Compound  Symmetry  Functional  Near-Fermi-level density of states (DOS, window half-width ≈ 0.4 eV) [states/eV per atom]
HfPd14Ag  P4/mmm  mBEEF  1.060